{"compound": "Co6Ge2Si", "space_group": "P-62m", "method": "optB88-vdW", "density of states within about 0.4 eV of the Fermi level [states/eV per atom]": 1.307, "spin polarisation near the Fermi level [%]": -53.47, "largest spin moment on one atom [μB]": 0.944}
{"compound": "TaPtTe₅", "space_group": "#11", "system": "neutral native Ta interstitial (Taᵢ), 28-atom supercell", "method": "LDA", "density of states within about 0.4 eV of the Fermi level [states/eV per atom]": 0.356}